Calculated properties

PBEsol run on Hf5Si3 [P63/mcm], Be atom occupying a Si lattice site (BeSi), substitution level 1/12 finished: ΔE_sub = 1.96 eV
rVV10 run on Sn2Ge2S3Se5 [Pm], 2D sheet, 1 layer thick (remark: doubtful) finished: CBM depth below vacuum = 5.92 eV
LDA run on (010)-oriented GaInAsSb surface [Cm], film 4.3 angstroms in thickness finished: CBM depth below vacuum = 3.90 eV
LAK run on Li2SiO3 (lithium metasilicate) [Cmc21], neutral vacancy on the Si sublattice (VSi), periodic cell with 36 atoms finished: total magnetic moment per cell = 2 μ_B, largest on-site spin moment = 0.778 μ_B
HSE06 run on CuIrO4 [I41md], neutral vacancy on the O sublattice (VO) (next to 1 Cu and 2 Ir), supercell size: 24 atoms, reference: pure elements (remark: doubtful: it includes the strain energy of another functional's geometry) finished: defect formation enthalpy ΔHf = 2.18 eV
PBEsol run on LaGa2Al4 [Cmmm], (100) surface, 6.3 Å film (remark: doubtful) finished: average DOS within approximately ±0.2 eV of the Fermi level = 0.578 states/eV per atom
PBEsol run on (10-10)-oriented CoMnGe surface [P-62m], film 5.3 angstroms in thickness finished: work function φ = 4.41 eV
revTPSS run on AlWSe4 [C2/m] finished: average volume per atom = 21.1 Å3/atom
TM run on GaAl4P4As [Cm], (010) surface, 5.8 Å film finished: CBM depth below vacuum = 5.08 eV
r²SCAN run on (100)-oriented MgSrBaAs2 surface [Cmc21], film 4.5 angstroms in thickness finished: surface energy per unit area = 0.70 J/m^2
r²SCAN run on (001)-oriented In6Ir4Sr surface [I-42m], film 15.0 angstroms in thickness finished: work function φ = 4.18 eV
r²SCAN run on Sc4CNS2 [P2/m] finished: a-axis lattice constant = 5.915 angstrom, lattice constant b = 3.419 angstrom, unit-cell edge length c = 6.185 angstrom, ρ_calc = 3.782 g/cm³, mean NN distance = 2.385 angstrom, average bond length from S to its 6 closest atoms = 2.616 angstrom
r²SCAN run on V2SnPtS7Te [Cm] finished: E_form = -0.62 eV/atom
PBEsol run on Fe2Te3Se [Pm], neutral vacancy on the Se sublattice (VSe), periodic cell with 24 atoms finished: average DOS within approximately ±0.4 eV of the Fermi level = 0.656 states/eV per atom
HSE06 run on Zn5S2SeTe2 [I-4m2] finished: average volume per atom = 24.0 Å3/atom
PBE0 run on FeGe5N6O3 [P1], intermediate defect pair finished: calculated energy gap between occupied and unoccupied states = 2.160 eV, total magnetic moment per cell = 8 μ_B, largest on-site spin moment = 3.779 μ_B